DFT results

Mo2Cs3Br9 in R3m, no. 160 by r²SCAN+rVV10 -> density 4.67 g/cm³, cohesive energy 3.35 eV/atom
TlCoCs2H6 in Fm-3m, no. 225 by DFT (r2SCAN) -> density 5.57 g/cm³, cohesive energy 2.34 eV/atom
magnesium chromate(VI) in P3121, no. 152 by DFT-PBE -> density 1.99 g/cm³, energy above competing phases 36 meV/atom, cohesive energy 5.14 eV/atom
YbNiAl2 in Cmcm by DFT (r2SCAN) -> density 6.75 g/cm³, energy above competing phases -29 meV/atom, cohesive energy 4.05 eV/atom, states at Fermi level 1.26 per eV per atom
KNaIrO4 in C2/c by r²SCAN+rVV10 -> density 5.19 g/cm³, energy above competing phases 32 meV/atom, cohesive energy 4.30 eV/atom
Cs2CaTe2O6 in R-3m, no. 166 by DFT (r2SCAN) -> density 4.75 g/cm³, energy above competing phases 7 meV/atom, cohesive energy 4.12 eV/atom
ScFeF6 in R-3, no. 148 by DFT (r2SCAN) -> density 3.19 g/cm³, energy above competing phases 13 meV/atom, cohesive energy 5.17 eV/atom
Fe4Y3S8 in C2, no. 5 by DFT (r2SCAN) -> density 4.27 g/cm³, energy above competing phases 161 meV/atom, cohesive energy 4.94 eV/atom
SnRh3 in Pm-3m, no. 221 by DFT-PBE -> density 11.45 g/cm³, energy above competing phases 36 meV/atom, cohesive energy 5.31 eV/atom, states at Fermi level 1.11 per eV per atom
Cs2Te3 in Cmc21, no. 36 by r²SCAN+rVV10 -> density 4.83 g/cm³, energy above competing phases -15 meV/atom, cohesive energy 2.74 eV/atom
ZnPt2Mo in P4/mmm, no. 123, nonmagnetic calculation by DFT (r2SCAN) -> density 15.61 g/cm³, cohesive energy 5.06 eV/atom, states at Fermi level 0.57 per eV per atom
Mn2Sr2O5 in Pbam, no. 55 by r²SCAN+U+rVV10 -> density 5.42 g/cm³, energy above competing phases -24 meV/atom
CrMn5O8 in C2/m, no. 12 by r²SCAN+U -> density 4.86 g/cm³
ScCuGe in F-43m, no spin by DFT (r2SCAN) -> density 5.82 g/cm³, cohesive energy 4.57 eV/atom, states at Fermi level 0.096 per eV per atom
NbSr3N3 in Cmcm, no. 63 by DFT (r2SCAN) -> density 4.69 g/cm³, energy above competing phases 45 meV/atom, cohesive energy 4.80 eV/atom
yttrium(III) chloride in P63/m, no. 176 by DFT (r2SCAN) -> density 3.34 g/cm³, cohesive energy 4.61 eV/atom; vs experiment: YCl3 (C2/m): density 2.67 g/cm³, cohesive energy 4.64 eV per atom (heats of formation)
Ti5Sn2S12 in C2/m by r²SCAN+rVV10 -> density 3.46 g/cm³, cohesive energy 4.88 eV/atom
TiAlCsO4 in C2/m, no. 12 by DFT-PBEsol -> density 3.51 g/cm³
Bi2AgF12 in P-1, no. 2 by DFT-PBE -> density 4.64 g/cm³, energy above competing phases -7 meV/atom, cohesive energy 3.11 eV/atom
Ni3LiF12 in R3, no. 146 by r²SCAN+U -> density 4.02 g/cm³
Mn3MgAs2 in P-4m2, no. 115 by DFT (r2SCAN) -> density 5.56 g/cm³, energy above competing phases 149 meV/atom, cohesive energy 3.17 eV/atom, states at Fermi level 0.41 per eV per atom
VPO4·2H2O in P21/c, no. 14 by r²SCAN+U+rVV10 -> density 2.71 g/cm³, energy above competing phases 7 meV/atom
Ni4CrCl10 in C2/m by r²SCAN+U+rVV10 -> density 3.53 g/cm³, energy above competing phases 26 meV/atom
Be2Co4SiB in I4/mmm, no. 139 by DFT (r2SCAN) -> density 7.02 g/cm³, cohesive energy 4.94 eV/atom, states at Fermi level 0.19 per eV per atom